Simulation summary

MnSe (space group P6$_3$/mmc, #194), (10$\bar{1}$0) face, 6.5 Å thick layer; DFT (LDA) (remark: not the ground state); net moment 1.92 μB/atom